{"formula": "Hf2ZrS4Te2", "sg": "P3m1", "case": "neutral Hf-on-Zr antisite, 36-atom cell", "xc": "r²SCAN+D3(BJ)", "N(E) within ~0.4 eV of EF [states/eV per atom]": 0.202}
{"formula": "Ag6AlMg", "sg": "P4/mmm, No. 123", "case": "neutral missing aluminum atom, 32-atom cell, from the pure elements", "xc": "HSE", "remark": "doubtful: it includes the strain energy of another functional's geometry", "formation enthalpy [eV]": 1.08}
{"formula": "Cd2MgO3", "sg": "Cmc2_1, No. 36", "xc": "HSE", "V/N [Å^3/atom]": 14.6}
{"formula": "S2Sn", "sg": "R-3m, No. 166", "case": "2D slab, 1 layer", "xc": "r²SCAN+rVV10", "me* [mₑ]": 0.37}
{"formula": "Al4CoCu", "sg": "P3m1, No. 156", "case": "neutral missing aluminum atom (next to 12 Al), 24-atom cell", "xc": "HSE", "remark": "doubtful", "total magnetization of the cell [μ_B]": 6.342}
{"formula": "LaNRu2Si2", "sg": "I4/mmm, No. 139", "case": "(100)-oriented surface, 8.1 Å film", "xc": "HSE", "electron work function [eV]": 4.33}
{"formula": "ordered In0.25Ga0.75VO4", "sg": "C2, No. 5", "xc": "r²SCAN", "remark": "doubtful", "hole effective mass mh* harmonically averaged over directions [mₑ]": 1.190}
{"formula": "ordered BeZnTe0.5S1.5", "sg": "Cm, No. 8", "xc": "DFT-LDA", "remark": "doubtful: it includes the strain energy of another functional's geometry", "alloy formation enthalpy from the R3m parent compounds BeZnTe2 and BeZnS2 [meV/atom]": 97.24}